{"formula": "cubic In2O3", "case": "Ga–Zn complex (GaIn–ZnIn), charge -1, on the In site with 6 O at 2.18 Å and the In site with 6 O at 2.13 to 2.23 Å", "xc": "r2SCAN", "remark": "such values missed their lab check, which had only other elements", "In 3d binding-energy shift from the defect-free crystal in the initial-state approximation (average of 2 atoms 2.8 Å from the defect center) [eV]": -0.41, "initial-state ΔBE(In 3d) vs. defect-free crystal (single atom at r = 3.9 Å from defect center) [eV]": -0.39, "initial-state ΔBE(In 3d) vs. defect-free crystal (single atom at r = 4.5 Å from defect center) [eV]": -0.39}